Simulation summary

With a mean-field microkinetic model on r2SCAN+rVV10//rev-vdW-DF2 (worse than guessing on published processes), we obtain for thermal ALD of Ru on Ru(0001) from Ru(Me-amd)2(CO)2, then O3, then H2 (doses: 10 Pa for 2 s then 100 Pa for 10 s then 100 Pa for 10 s, with 5 s purges, Me-amd: N,N'-dimethylacetamidinate) (remark: this model missed its lab check; the model has no sink for the precursor's carbon, so any that stays limits growth; no growth of Ru, with solid RuO2 favoured; that may be false, as this functional puts deposition too far uphill) a net number of Ru atoms deposited per unit area per cycle at 100 °C of 0.00 atoms/nm².